Relaxed structures from a DFT study of interstitial Mn in SiGe (F-43m); an ordered alloy

They can include metastable forms, forms that only their symmetry keeps from distorting, and reference structures, such as a clean host or a free molecule. Many lattices were held, and may come from another functional. Learned potentials proposed many of the starting structures, and made any amorphous part.

A supercell with the defect (108 Ge, 1 Mn and 108 Si atoms, net moment 3 μB), relaxed in HSE06:
217
Lattice="-0.0001 0 -16.6403 16.6402 0 0.0001 0 -16.6402 0" pbc="T T T"
Ge 8.307 -13.879 -16.628
Ge 13.89 -13.877 -16.628
Ge 5.532 -11.099 -16.63
Ge 11.087 -11.097 -16.557
Ge 8.304 -8.292 -16.625
Ge 13.868 -8.322 -16.636
Ge -0.002 -5.547 -16.639
Ge 11.088 -0.008 -16.635
Si 1.385 -15.253 -15.254
Si 12.47 -15.25 -15.257
Si 1.387 -9.705 -15.254
Si 6.933 -9.714 -15.254
Si 4.161 -6.933 -15.254
Si 15.254 -6.934 -15.251
Si 1.385 -4.159 -15.255
Si 6.933 -4.16 -15.254
Si 12.482 -4.161 -15.255
Si 4.157 -1.388 -15.253
Si 15.252 -1.384 -15.256
Si 6.925 -15.26 -15.246
Si 4.149 -12.482 -15.246
Si 9.686 -12.496 -15.234
Si 15.258 -12.466 -15.248
Si 12.49 -9.697 -15.237
Si 9.72 -6.927 -15.246
Si 9.705 -1.393 -15.249
Ge 13.865 -16.634 -13.873
Ge 0 -13.865 -13.868
Ge 5.541 -13.867 -13.863
Ge 11.087 -13.871 -13.858
Ge 2.769 -11.093 -13.863
Ge 8.309 -11.098 -13.854
Ge 13.87 -11.091 -13.856
Ge 0.001 -8.321 -13.865
Ge 5.549 -8.32 -13.87
Ge 11.095 -8.317 -13.855
Ge 2.773 -5.545 -13.869
Ge 8.321 -5.544 -13.865
Ge 13.866 -5.546 -13.866
Ge -0.001 -2.771 -13.869
Ge 5.545 -2.774 -13.867
Ge 11.093 -2.777 -13.866
Ge 2.771 0 -13.867
Ge 8.319 -0.003 -13.864
Si 4.157 -15.254 -12.479
Si 9.704 -15.258 -12.473
Si 15.252 -15.251 -12.483
Si 1.385 -12.479 -12.479
Si 6.924 -12.482 -12.47
Si 12.478 -12.481 -12.479
Si 4.163 -9.708 -12.484
Si 9.705 -9.709 -12.479
Si 15.257 -9.706 -12.474
Si 1.388 -6.933 -12.482
Si 6.935 -6.934 -12.481
Si 12.481 -6.93 -12.474
Si 4.16 -4.16 -12.481
Si 9.707 -4.16 -12.478
Si 15.253 -4.158 -12.482
Si 1.385 -1.386 -12.481
Si 6.932 -1.388 -12.478
Si 12.479 -1.383 -12.485
Ge -0.001 -16.638 -11.096
Ge 2.771 -13.867 -11.094
Ge 8.318 -13.867 -11.091
Ge 13.868 -13.865 -11.095
Ge 0.001 -11.093 -11.091
Ge 5.543 -11.093 -11.089
Ge 11.093 -11.093 -11.091
Ge 2.781 -8.318 -11.101
Ge 8.32 -8.319 -11.094
Ge 13.868 -8.319 -11.091
Ge 0.001 -5.544 -11.096
Ge 5.548 -5.545 -11.095
Ge 11.093 -5.546 -11.091
Ge 2.774 -2.772 -11.095
Ge 8.32 -2.773 -11.091
Ge 13.867 -2.766 -11.101
Ge 5.545 0 -11.092
Ge 11.093 -0.002 -11.091
Si 1.386 -15.253 -9.707
Si 6.934 -15.253 -9.706
Si 12.482 -15.252 -9.707
Si 4.157 -12.479 -9.706
Si 9.707 -12.48 -9.706
Si 15.255 -12.48 -9.707
Si 1.397 -9.707 -9.717
Si 6.934 -9.706 -9.706
Si 12.481 -9.707 -9.706
Si 4.162 -6.933 -9.708
Si 9.706 -6.933 -9.706
Si 15.255 -6.931 -9.71
Si 1.388 -4.159 -9.708
Si 6.935 -4.16 -9.706
Si 12.479 -4.151 -9.716
Si 4.16 -1.386 -9.706
Si 9.708 -1.388 -9.706
Si 15.254 -1.385 -9.709
Ge 2.774 -16.638 -8.321
Ge -0.001 -13.869 -8.321
Ge 5.545 -13.866 -8.322
Ge 11.099 -13.863 -8.321
Ge 2.771 -11.093 -8.322
Ge 8.323 -11.091 -8.321
Ge 13.868 -11.095 -8.323
Ge 0.016 -8.316 -8.337
Ge 5.545 -8.322 -8.32
Ge 11.092 -8.323 -8.321
Ge 2.776 -5.545 -8.322
Ge 8.319 -5.548 -8.319
Ge 13.871 -5.531 -8.335
Ge 0.001 -2.771 -8.322
Ge 5.549 -2.772 -8.321
Ge 11.093 -2.776 -8.321
Ge 8.322 0 -8.321
Ge 13.866 -0.002 -8.321
Si 15.276 -9.712 -6.955
Si 12.474 -6.913 -6.955
Si 4.161 -15.252 -6.933
Si 9.721 -15.259 -6.939
Si 15.255 -15.257 -6.934
Si 1.387 -12.481 -6.936
Si 6.925 -12.467 -6.94
Si 12.49 -12.484 -6.93
Si 4.154 -9.707 -6.936
Si 9.705 -9.705 -6.927
Si 1.39 -6.931 -6.936
Si 6.931 -6.935 -6.933
Si 4.162 -4.159 -6.934
Si 9.706 -4.162 -6.933
Si 15.255 -4.157 -6.935
Si 1.388 -1.385 -6.934
Si 6.935 -1.385 -6.933
Si 12.481 -1.393 -6.938
Ge 8.306 -13.88 -5.573
Ge 11.116 -11.079 -5.555
Ge 13.927 -8.259 -5.606
Ge 0.017 -5.53 -5.551
Ge 11.096 -0.012 -5.551
Ge 5.551 -16.635 -5.546
Ge 2.774 -13.866 -5.549
Ge 13.869 -13.872 -5.547
Ge 0.004 -11.095 -5.549
Ge 5.535 -11.092 -5.549
Ge 2.771 -8.319 -5.548
Ge 8.317 -8.323 -5.545
Ge 5.545 -5.547 -5.546
Ge 11.091 -5.548 -5.544
Ge 2.783 -2.764 -5.549
Ge 8.321 -2.773 -5.547
Ge 13.868 -2.776 -5.548
Ge 0.001 -0.002 -5.546
Si 1.387 -15.253 -4.162
Si 6.934 -15.251 -4.151
Si 12.491 -15.27 -4.172
Si 4.158 -12.481 -4.158
Si 9.671 -12.519 -4.152
Si 15.253 -12.484 -4.169
Si 1.386 -9.706 -4.161
Si 6.918 -9.7 -4.168
Si 12.562 -9.64 -4.234
Si 4.154 -6.931 -4.16
Si 9.706 -6.945 -4.161
Si 15.277 -6.911 -4.153
Si 6.935 -4.162 -4.161
Si 12.48 -4.161 -4.16
Si 1.397 -4.149 -4.16
Si 4.165 -1.382 -4.159
Si 9.706 -1.387 -4.158
Si 15.257 -1.392 -4.161
Ge 11.088 -13.952 -2.77
Ge 0.002 -13.864 -2.779
Ge 5.533 -13.875 -2.767
Ge 2.771 -11.093 -2.773
Ge 8.24 -11.101 -2.764
Mn 11.099 -11.093 -2.772
Ge 13.885 -11.077 -2.793
Ge 0.003 -8.32 -2.771
Ge 5.535 -8.319 -2.775
Ge 11.113 -8.323 -2.787
Ge 2.771 -5.545 -2.773
Ge 8.323 -5.548 -2.777
Ge 13.865 -5.545 -2.771
Ge 0 -2.776 -2.774
Ge 5.544 -2.779 -2.774
Ge 11.093 -2.775 -2.774
Ge 2.769 -0.003 -2.774
Ge 8.31 -0.011 -2.768
Ge 13.87 -0.01 -2.776
Si 4.149 -15.261 -1.384
Si 9.686 -15.272 -1.369
Si 15.257 -15.257 -1.401
Si 1.386 -12.48 -1.388
Si 6.912 -12.499 -1.366
Si 12.475 -12.514 -1.354
Si 4.158 -9.708 -1.385
Si 15.252 -9.702 -1.383
Si 1.387 -6.932 -1.386
Si 6.924 -6.926 -1.399
Si 12.486 -6.942 -1.384
Si 4.157 -4.16 -1.387
Si 9.707 -4.161 -1.387
Si 15.254 -4.161 -1.386
Si 1.384 -1.388 -1.388
Si 6.925 -1.396 -1.385
Si 12.479 -1.387 -1.387
Si 9.664 -9.717 -1.342
Ge -0.001 -16.638 -0.002
Ge 2.769 -13.868 0.001
Ge 0.002 -11.09 -0.002
Ge 2.774 -8.318 0
Ge 5.544 -5.544 0
Ge 11.098 -5.547 -0.004
Ge 2.771 -2.773 0
Ge 8.319 -2.776 0
Ge 13.868 -2.772 -0.002
Ge 5.542 -0.004 0

A supercell with the defect (108 Ge, 1 Mn and 108 Si atoms, net moment 5 μB), relaxed in HSE06:
217
Lattice="-0.0001 0 -16.6403 16.6402 0 0.0001 0 -16.6402 0" pbc="T T T"
Ge 8.317 -13.869 -16.638
Ge 13.888 -13.887 -16.62
Ge 0.01 -11.092 -16.636
Ge 11.082 -11.083 -16.559
Ge 8.267 -8.268 -16.59
Ge 5.535 -5.536 -16.637
Ge 11.093 -0.01 -16.636
Si 1.386 -15.253 -15.254
Si 6.931 -15.256 -15.251
Si 4.162 -12.481 -15.252
Si 4.158 -6.932 -15.253
Si 15.256 -6.932 -15.251
Si 1.386 -4.159 -15.253
Si 6.931 -4.158 -15.252
Si 12.481 -4.162 -15.252
Si 4.159 -1.386 -15.253
Si 15.253 -1.386 -15.254
Si 12.471 -15.26 -15.246
Si 9.69 -12.493 -15.229
Si 15.261 -12.471 -15.246
Si 1.39 -9.705 -15.25
Si 6.915 -9.714 -15.234
Si 12.492 -9.691 -15.23
Si 9.713 -6.916 -15.234
Si 9.705 -1.391 -15.249
Ge 0.001 -13.866 -13.866
Ge 5.546 -13.867 -13.865
Ge 11.092 -13.871 -13.856
Ge 2.775 -11.093 -13.865
Ge 8.312 -11.093 -13.853
Ge 13.871 -11.092 -13.856
Ge 0.002 -8.321 -13.865
Ge 5.537 -8.316 -13.858
Ge 11.093 -8.313 -13.854
Ge 2.771 -5.545 -13.866
Ge 8.315 -5.538 -13.858
Ge 13.867 -5.547 -13.865
Ge -0.001 -2.772 -13.868
Ge 5.545 -2.771 -13.866
Ge 11.094 -2.776 -13.865
Ge 2.772 0.001 -13.868
Ge 8.321 -0.002 -13.865
Ge 13.866 -0.001 -13.866
Si 4.159 -15.254 -12.481
Si 9.705 -15.258 -12.476
Si 15.253 -15.253 -12.481
Si 1.386 -12.479 -12.481
Si 6.926 -12.481 -12.475
Si 12.479 -12.479 -12.479
Si 4.158 -9.707 -12.476
Si 9.707 -9.707 -12.48
Si 15.258 -9.705 -12.476
Si 1.387 -6.933 -12.48
Si 6.933 -6.933 -12.478
Si 12.481 -6.927 -12.475
Si 4.16 -4.16 -12.48
Si 9.707 -4.159 -12.476
Si 15.254 -4.159 -12.481
Si 1.386 -1.386 -12.481
Si 6.933 -1.387 -12.48
Si 12.479 -1.386 -12.481
Ge 2.771 -13.866 -11.096
Ge 8.318 -13.867 -11.092
Ge 13.867 -13.866 -11.092
Ge 0.002 -11.093 -11.091
Ge 5.545 -11.092 -11.09
Ge 11.093 -11.093 -11.091
Ge 2.774 -8.32 -11.093
Ge 8.321 -8.321 -11.092
Ge 13.867 -8.318 -11.092
Ge 0.001 -5.545 -11.095
Ge 5.546 -5.547 -11.092
Ge 11.093 -5.545 -11.09
Ge 2.773 -2.773 -11.094
Ge 8.32 -2.774 -11.093
Ge 13.867 -2.771 -11.096
Ge -0.001 0.001 -11.095
Ge 5.545 0 -11.095
Ge 11.094 -0.002 -11.091
Si 1.386 -15.254 -9.708
Si 6.932 -15.254 -9.708
Si 12.481 -15.255 -9.705
Si 4.156 -12.479 -9.711
Si 9.707 -12.48 -9.705
Si 15.256 -12.481 -9.705
Si 1.391 -9.707 -9.708
Si 6.932 -9.706 -9.705
Si 12.48 -9.707 -9.705
Si 4.16 -6.933 -9.707
Si 9.706 -6.932 -9.705
Si 15.255 -6.932 -9.708
Si 1.387 -4.16 -9.707
Si 6.933 -4.16 -9.707
Si 12.479 -4.156 -9.711
Si 4.16 -1.387 -9.707
Si 9.707 -1.39 -9.708
Si 15.254 -1.386 -9.708
Ge 0.002 -13.867 -8.32
Ge 5.536 -13.87 -8.331
Ge 11.094 -13.867 -8.322
Ge 2.777 -11.092 -8.322
Ge 8.321 -11.094 -8.323
Ge 13.867 -11.094 -8.322
Ge 0.009 -8.316 -8.33
Ge 5.546 -8.32 -8.32
Ge 11.094 -8.321 -8.323
Ge 2.775 -5.546 -8.321
Ge 8.321 -5.547 -8.32
Ge 13.871 -5.536 -8.331
Ge 0.001 -2.771 -8.322
Ge 5.546 -2.775 -8.32
Ge 11.093 -2.776 -8.322
Ge 2.772 0 -8.322
Ge 8.316 -0.008 -8.329
Ge 13.867 -0.002 -8.32
Si 9.713 -15.272 -6.951
Si 6.914 -12.473 -6.953
Si 15.273 -9.714 -6.952
Si 12.474 -6.914 -6.953
Si 4.159 -15.254 -6.935
Si 15.256 -15.256 -6.936
Si 1.392 -12.481 -6.94
Si 12.483 -12.483 -6.938
Si 4.162 -9.706 -6.934
Si 9.701 -9.701 -6.938
Si 1.389 -6.933 -6.934
Si 6.931 -6.931 -6.936
Si 4.16 -4.16 -6.934
Si 9.706 -4.162 -6.934
Si 15.255 -4.158 -6.935
Si 1.387 -1.387 -6.934
Si 6.933 -1.388 -6.934
Si 12.481 -1.392 -6.94
Ge 8.267 -13.916 -5.599
Ge 13.869 -13.869 -5.55
Ge 0.013 -11.093 -5.555
Ge 11.09 -11.089 -5.558
Ge 13.919 -8.267 -5.6
Ge 0.009 -5.538 -5.551
Ge 5.538 -0.008 -5.551
Ge 11.093 -0.013 -5.554
Ge 2.775 -13.866 -5.548
Ge 5.544 -11.094 -5.546
Ge 2.775 -8.321 -5.546
Ge 8.318 -8.317 -5.55
Ge 5.547 -5.547 -5.546
Ge 11.095 -5.544 -5.546
Ge 2.774 -2.774 -5.547
Ge 8.321 -2.775 -5.546
Ge 13.867 -2.775 -5.548
Ge 0.002 -0.001 -5.546
Si 1.391 -15.257 -4.162
Si 6.916 -15.272 -4.153
Si 12.493 -15.277 -4.177
Si 9.666 -12.56 -4.201
Si 4.162 -12.48 -4.159
Si 15.277 -12.493 -4.177
Si 1.387 -9.707 -4.16
Si 6.929 -9.701 -4.166
Si 12.562 -9.662 -4.204
Si 4.162 -6.933 -4.161
Si 9.7 -6.928 -4.167
Si 15.273 -6.915 -4.154
Si 1.391 -4.159 -4.16
Si 6.932 -4.162 -4.161
Si 12.48 -4.162 -4.159
Si 4.159 -1.39 -4.16
Si 9.707 -1.387 -4.16
Si 15.258 -1.391 -4.162
Ge 0.01 -13.871 -2.774
Ge 5.545 -13.866 -2.773
Ge 11.084 -13.945 -2.784
Ge 2.775 -11.093 -2.774
Ge 8.31 -11.089 -2.777
Ge 13.944 -11.083 -2.785
Ge 0.012 -8.314 -2.773
Ge 5.544 -8.321 -2.772
Ge 11.089 -8.307 -2.779
Ge 2.776 -5.545 -2.774
Ge 8.321 -5.544 -2.772
Ge 13.867 -5.544 -2.773
Ge 0.002 -2.776 -2.773
Ge 5.545 -2.776 -2.774
Ge 11.093 -2.775 -2.774
Ge 2.776 -0.002 -2.773
Ge 8.313 -0.012 -2.773
Ge 13.871 -0.01 -2.774
Mn 11.117 -11.112 -2.747
Si 4.162 -15.255 -1.386
Si 9.691 -15.276 -1.374
Si 15.261 -15.261 -1.396
Si 1.388 -12.479 -1.388
Si 6.93 -12.482 -1.384
Si 12.498 -12.501 -1.365
Si 4.162 -9.707 -1.387
Si 15.275 -9.692 -1.375
Si 1.391 -6.928 -1.386
Si 6.913 -6.914 -1.393
Si 12.482 -6.929 -1.384
Si 4.156 -4.156 -1.388
Si 9.707 -4.162 -1.387
Si 15.255 -4.162 -1.386
Si 1.386 -1.386 -1.388
Si 6.927 -1.392 -1.386
Si 12.479 -1.388 -1.388
Si 9.665 -9.663 -1.304
Ge 2.775 -13.866 0
Ge 5.545 -11.094 0
Ge 2.775 -8.319 0
Ge 13.868 -8.318 0.002
Ge 0.002 -5.547 0
Ge 11.093 -5.545 0
Ge 2.771 -2.771 0
Ge 8.318 -2.775 0
Ge 13.867 -2.775 0
Ge 0.001 -0.001 -0.001
Ge 5.546 -0.002 0
